Compound & Space group & Case & Functional & Remark & Thermopower at 600 K for a doping level of 1e+18 cm⁻³ [μV K⁻¹] & Thermopower at 600 K for a doping level of 1e+19 cm⁻³ [μV K⁻¹] & Thermopower at 600 K for a doping level of 1e+20 cm⁻³ [μV K⁻¹] \\
\hline
Ru2TiGe & Fm-3m & holes & r2SCAN + spin-orbit coupling & The undoped crystal's own electrons and holes change the coefficient by 10 μV/K or more up to 10¹⁹ per cm³ at 300 K, up to 10¹⁹ at 600 K and up to 10²⁰ at 900 K, and the second set's often at heavier doping and lower temperature too. Those values hang on the gap, and on giving electrons and holes the same relaxation time. HSE06 gives these bands a gap of 0.69 eV & 79 & 107 & 112 \\